DFT results

Cleavage along a (111) plane doped with Se at Rh sites in metallic rhodium (space group Fm-3m) (4.0 Se per nm² or 1 per 4 primitive cells of the plane, neutral cell, cut between atomic planes 2.19 Å apart) was studied in DFT (r2SCAN) (remark: not checked against measurements; r2SCAN probably overstates the clean faces' magnetism), where its rigid ΔW_sep per Se atom (doped minus pure crystal) equals -1.73 eV, its peak tensile stress in unrelaxed cleavage equals 25.8 GPa and its relative change in maximum cleavage stress compared with the pristine crystal equals -25.4 %.